crystal	case	functional	remark	¹⁷O NMR quadrupolar coupling parameter C_Q [MHz]	electric field gradient asymmetry parameter
amorphous-phase InGaZnO₄	O atom (bonded to 2 In, 1 Ga and 1 Zn; 3.26 Å from the defect) at an O vacancy (charge +2; the missing O was bonded to 1 In, 1 Ga and 1 Zn; nearest metals Zn at 2.3 Å, In at 2.6 Å, Ga at 2.7 Å, Zn at 3.2 Å and In at 3.4 Å)	DFT-r2SCAN	such values missed their lab check; a learned potential made the glass	-1.38	0.10